DFT results

Crystal	Symmetry	Functional	Result	experiment
tetragonal Al2ZnS4	I-4, tetragonal	DFT (PBE)	theoretical density 2.75 g/cm³; formation energy with respect to competing phases 10 meV per atom; cohesive energy of the solid 3.91 eV/atom	Al2ZnS4 (β', P63mc): density = 2.63 g/cm³ (298 K)
monoclinic PtCuAsS3	P21, monoclinic	DFT (r2SCAN)	ΔEf -0.30 eV/atom	-